Q: What does DFT-r2SCAN give for Ni2AuAl (No. 123)?
A: The interband part of Im ε(ω) at a photon energy of 0.5 eV is 72, the interband part of Im ε(ω) at a photon energy of 0.75 eV is 52, the interband part of Im ε(ω) at a photon energy of 1 eV is 38, the interband part of Im ε(ω) at a photon energy of 1.25 eV is 29, the interband part of Im ε(ω) at a photon energy of 1.5 eV is 21 and the interband part of Im ε(ω) at a photon energy of 2 eV is 14.

Task: estimate the DFT-r2SCAN result for Fe2Rh3Zn (No. 123).
Answer: rigidity modulus 102 GPa, E-modulus 263 GPa, Poisson ratio 0.29, mass density 10 g/cm3, hydrostatic bulk modulus 210 GPa and universal elastic anisotropy index 0.25

Q: What does r2SCAN + SOC give for KIn2I3 (No. 139)?
A: The valence-band spin-splitting energy is 0.00 meV, the spin-splitting parameter α of the valence band is 0.00 eV Å, the conduction-band spin splitting is 0.00 meV and the linear spin-splitting coefficient of the conduction band is 0.00 eV Å.

Task: estimate the DFT-r2SCAN result for CuZr2S4 (No. 227) (remark: metallic, and in good metals electrons carry most of the heat).
Answer: κe (Wiedemann–Franz, 300 K) 12 W m⁻¹ K⁻¹, bulk modulus divided by modulus of rigidity 2.86, vl 5.60 km s⁻¹, shear wave velocity 2.74 km s⁻¹, average elastic wave velocity vm 3.08 km s⁻¹, Debye characteristic temperature 337 K and glass limit of κ_lat 0.83 W m⁻¹ K⁻¹

Task: estimate the r2SCAN+rVV10 shifted to the HSE06 gap result for C9H11N3O2S (No. 2).
Answer: refractive index at 589 nm in a direction 38° from the b axis 1.56, refractive index n for 589 nm light polarised at 37° to the c axis 1.98 and refractive index at 589 nm in a direction 53° from the b axis 2.53

Task: estimate the r2SCAN+rVV10 result for the 121Sb Mössbauer spectrum of La2SbTe (P4/mmm).
Answer: isomeric shift of Sb referred to InSb 1.14 mm/s, Sb quadrupole coupling constant -0.50 mm/s, principal EFG component Vzz at the Sb site 1.14 ×10²¹ V/m² and η of the EFG at Sb 0.00

Task: estimate the DFT-r2SCAN result for CaPd4CuSn2 (R-3m).
Answer: interband part of Im ε(ω) at a photon energy of 0.5 eV 39, interband part of Im ε(ω) at a photon energy of 0.75 eV 14, interband part of Im ε(ω) at a photon energy of 1 eV 11, interband part of Im ε(ω) at a photon energy of 1.25 eV 11, interband part of Im ε(ω) at a photon energy of 1.5 eV 11 and interband part of Im ε(ω) at a photon energy of 2 eV 10

Task: estimate the DFT-r2SCAN result for Sc5Mo (No. 8).
Answer: Sc 3d partial density of states at the Fermi level per eV per Sc atom 0.60 and Mo 4d partial density of states at the Fermi level per eV per Mo atom 0.39

Q: What does DFT-r2SCAN give for NaTiO(PO4) (No. 14)?
A: The average Bader volume of Na is 8.2 Å3, the average Bader volume of Ti is 6.9 Å3, the average Bader volume of P is 2.8 Å3 and the average Bader volume of O is 14.5 Å3.

Task: estimate the r2SCAN+rVV10 result for C28H32NiP2S2 (No. 2).
Answer: 3p-projected electron count per S site in the occupied bands 4.5 and barycentre of the filled part of the S 3p band referenced to the valence band edge Ev -2.71 eV

Q: What does DFT-HSE06 give for YHf2ZrN4 (Imma)?
A: The calculated Eg is 0.0 eV.

Task: estimate the r2SCAN+U result for NiCo2SiO4 (Cm).
Answer: bulk modulus 128 GPa